DFT results

At the r2SCAN meta-GGA level, Ga1 O6 Sb1 Sn1 in P-31c shows a volume of 11.0 Å³/atom. At the r2SCAN+rVV10 level, Ba2 Ca1 S4 Sn1 in P2/m shows an elastic constant (C46) of 14.6 GPa. According to r2SCAN+rVV10, C10H18CdN4O8 in C2/m has a hole mass (along b) of 1.9 m_e and a hole mass (at 4° from the normal to the bc plane) of 29 m_e. At the r2SCAN+U+rVV10 level, Ce1 Cl8 Fe2 in C2/m shows an energy above hull of 140 meV/atom and a density of 2.98 g/cm³. At the r2SCAN meta-GGA level, O4 Pd2 Rh1 in C2/m shows a states at the Fermi level of 0.23 per eV per atom. At the r2SCAN meta-GGA level, Al1 Co1 Mn2 in F-43m shows an electrons per atom (filled shells, Mn 3d) of 5.7, a band centre from the Fermi level (filled shells, Mn 3d) of -3.05 eV, an electrons per atom (filled shells, Co 3d) of 7.9, a band centre from the Fermi level (filled shells, Co 3d) of -2.38 eV, an electrons per atom (filled shells, Al 3p) of 2.8 and a band centre from the Fermi level (filled shells, Al 3p) of -3.71 eV. At the r2SCAN meta-GGA level, TlTa(PO4)2 in P-3m1 shows a distance to the next valence band of 0.10 eV. At the r2SCAN+rVV10 level, Cu5Si2Te7 in C2 shows a mean Bader basin volume (Cu) of 16.5 Å³, a mean Bader basin volume (Si) of 17.6 Å³ and a mean Bader basin volume (Te) of 33.9 Å³.